transition-state theory on optB88-vdW//r2SCAN+rVV10 predicts that the reaction O-H* + Hf(NO3)4 → O-Hf(NO3)3* + HNO3 at a full inhibitor layer of acetic acid (bound by AcOH + OH* → C2H3O2* + H2O; 3.4 per nm²) on amorphous SiO2 with 4.1 OH/nm² (1.45 nm² supercell, gas pressure 10 Pa) (remark: not checked against measurements; one patch of a glass that a learned potential made; the slab has a lower form; with estimated vibrations) has a kB T² d ln k/dT for the reaction from the adsorbed state at 250 °C of 1.67 eV, a log k (base 10, k in s⁻¹) for the surface reaction from the adsorbed state at 250 °C of -3.0, a lg(k_rev/s⁻¹), T = 250 °C of 12.0 and a base-10 logarithm of the reactive sticking coefficient, 250 °C of -8.6.
transition-state theory on ωB97M-V//r2SCAN+rVV10 gives the reaction O-H* + HfCp(NMe2)3 → O-Hf(C5H5)(NMe2)2* + HNMe2 (HfCp(NMe2)3 = (cyclopentadienyl)tris(dimethylamido)hafnium) at a full inhibitor layer of butanoic acid (bound by nPrCOOH + OH* → C4H7O2* + H2O; 5.0 per nm²), less one molecule per cell, on amorphous HfO2 with 6.7 OH/nm² (1.19 nm² supercell, gas pressure 10 Pa) (remark: not checked against measurements; a surface atom is drawn up, over an unknown barrier; an unconfirmed saddle; one patch of a glass that a learned potential made; with estimated vibrations) a kB T² d ln k/dT for the reaction from the adsorbed state at 250 °C of 1.88 eV, a log k (base 10, k in s⁻¹) for the surface reaction from the adsorbed state at 250 °C of -7.6, a lg(k_rev/s⁻¹), T = 250 °C of 6.9 and a base-10 logarithm of the reactive sticking coefficient, 250 °C of -16.6.
transition-state theory on rev-vdW-DF2//r2SCAN+rVV10 gives the reaction Mo(CO)6 → Mo(CO)5* + CO* at a full inhibitor layer of acetylacetone (enol) (bound by Hacac → C5H7O2* + ½ H2; 2.7 per nm²), less one molecule per cell, on bare W(110) (1.48 nm² cell, gas at 10 Pa) (remark: not checked against measurements; with estimated vibrations) a kB T² d ln k/dT for the reaction from the adsorbed state at 250 °C of 0.54 eV, a log k (base 10, k in s⁻¹) for the surface reaction from the adsorbed state at 250 °C of 7.9, a lg(k_rev/s⁻¹), T = 250 °C of 12.6 and a lg(rf / s⁻¹) per site, reverse reaction excluded, T = 250 °C of 4.2.
transition-state theory on rev-vdW-DF2//r2SCAN+rVV10 predicts that the reaction Hf(NMe2)4 → C8H23HfN4* + H* (by C-H scission; Hf(NMe2)4 = tetrakis(dimethylamido)hafnium) at a full inhibitor layer of diethyl sulfide (bound by Et2S → C4H9S* + ½ H2; 2.7 per nm²), less one molecule per cell, on bare Cu(111) surface (1.48 nm² supercell, gas pressure 10 Pa) (remark: not checked against measurements; with estimated vibrations) has a kB T² d ln k/dT for the reaction from the adsorbed state at 250 °C of 1.14 eV, a log k (base 10, k in s⁻¹) for the surface reaction from the adsorbed state at 250 °C of -1.1, a lg(k_rev/s⁻¹), T = 250 °C of 8.5 and a base-10 logarithm of the reactive sticking coefficient, 250 °C of -13.1.